DFT results

Hf₃Ni₇As₄ in C2/m, monoclinic was studied in r2SCAN, where its interband ε_2 at 3 eV equals 15 and its interband ε_2 at 5 eV equals 9.4. Within r2SCAN, Sr₂ZnGe₃ in P6₃/mmc, hexagonal is found to have an interband ε_2 at 0.5 eV of 13, an interband ε_2 at 0.75 eV of 6.8, an interband ε_2 at 1 eV of 5.7, an interband ε_2 at 1.25 eV of 6.9, an interband ε_2 at 1.5 eV of 18 and an interband ε_2 at 2 eV of 20. Ba₂Cu₄Zn₅ in C2/m, monoclinic was studied in r2SCAN, where its interband ε_2 at 0.5 eV equals 85, its interband ε_2 at 0.75 eV equals 64, its interband ε_2 at 1 eV equals 53, its interband ε_2 at 1.25 eV equals 34, its interband ε_2 at 1.5 eV equals 26 and its interband ε_2 at 2 eV equals 13. Cu₆Ga in R3̄, rhombohedral was studied in r2SCAN, where its interband ε_2 at 0.5 eV equals 77, its interband ε_2 at 0.75 eV equals 28, its interband ε_2 at 1 eV equals 17, its interband ε_2 at 1.25 eV equals 11, its interband ε_2 at 1.5 eV equals 6.7 and its interband ε_2 at 2 eV equals 5.6. Ca₃Pd₄Ga₇ in C2/m, monoclinic was studied in r2SCAN, where its interband ε_2 at 0.5 eV equals 96, its interband ε_2 at 0.75 eV equals 69, its interband ε_2 at 1 eV equals 48, its interband ε_2 at 1.25 eV equals 33, its interband ε_2 at 1.5 eV equals 26 and its interband ε_2 at 2 eV equals 19. FeCo₆ in R3̄m, rhombohedral was studied in r2SCAN, where its interband ε_2 at 3 eV equals 18 and its interband ε_2 at 5 eV equals 4.4. Within r2SCAN, SrLa3Au4 in P4/mmm is found to have an interband ε_2 at 0.5 eV of 57, an interband ε_2 at 0.75 eV of 28, an interband ε_2 at 1 eV of 24, an interband ε_2 at 1.25 eV of 15, an interband ε_2 at 1.5 eV of 14 and an interband ε_2 at 2 eV of 13. Within r2SCAN, MnFe in P3̄m1, trigonal is found to have an interband ε_2 at 0.5 eV of 109, an interband ε_2 at 0.75 eV of 59, an interband ε_2 at 1 eV of 41, an interband ε_2 at 1.25 eV of 31, an interband ε_2 at 1.5 eV of 23 and an interband ε_2 at 2 eV of 21. Within r2SCAN, β-AuSe is found to have an interband ε_2 at 0.5 eV of 6.5, an interband ε_2 at 0.75 eV of 5.9, an interband ε_2 at 1 eV of 4.8, an interband ε_2 at 1.25 eV of 4.0, an interband ε_2 at 1.5 eV of 4.0 and an interband ε_2 at 2 eV of 7.0. MoFe₄Pt in F4̄3m, cubic was studied in r2SCAN, where its interband ε_2 at 0.5 eV equals 45, its interband ε_2 at 0.75 eV equals 54, its interband ε_2 at 1 eV equals 64, its interband ε_2 at 1.25 eV equals 45, its interband ε_2 at 1.5 eV equals 33 and its interband ε_2 at 2 eV equals 30. Within r2SCAN, Li₄Pt₃Si in R32, rhombohedral is found to have an interband ε_2 at 0.5 eV of 49, an interband ε_2 at 0.75 eV of 37, an interband ε_2 at 1 eV of 32, an interband ε_2 at 1.25 eV of 22, an interband ε_2 at 1.5 eV of 21 and an interband ε_2 at 2 eV of 15. Within r2SCAN, AlIrO₄ in Cmmm, orthorhombic is found to have an interband ε_2 at 0.5 eV of 8.6, an interband ε_2 at 0.75 eV of 8.2, an interband ε_2 at 1 eV of 12, an interband ε_2 at 1.25 eV of 14, an interband ε_2 at 1.5 eV of 5.8 and an interband ε_2 at 2 eV of 3.0. MgZrIr₄Zn₂ in P4/mmm, tetragonal was studied in r2SCAN, where its interband ε_2 at 3 eV equals 15 and its interband ε_2 at 5 eV equals 9.6. Hf3Pd2CuZn3 in P-62m was studied in r2SCAN, where its interband ε_2 at 0.5 eV equals 60, its interband ε_2 at 0.75 eV equals 42, its interband ε_2 at 1 eV equals 30, its interband ε_2 at 1.25 eV equals 25, its interband ε_2 at 1.5 eV equals 28 and its interband ε_2 at 2 eV equals 23. Y₂Co₃Ni in R3̄m, rhombohedral was studied in r2SCAN, where its interband ε_2 at 3 eV equals 15 and its interband ε_2 at 5 eV equals 7.2. Within r2SCAN, CoIrGe₄ in P4/mmm, tetragonal is found to have an interband ε_2 at 0.5 eV of 68, an interband ε_2 at 0.75 eV of 60, an interband ε_2 at 1 eV of 40, an interband ε_2 at 1.25 eV of 25, an interband ε_2 at 1.5 eV of 20 and an interband ε_2 at 2 eV of 16.